Simulation summary

MnFe2Ge2 (space group Pmma) by r2SCAN meta-GGA -> shear modulus of elasticity 71 GPa, E 175 GPa
WAs2Te2 (space group R3m) by r2SCAN+rVV10 -> shear modulus of elasticity 21 GPa, E 52 GPa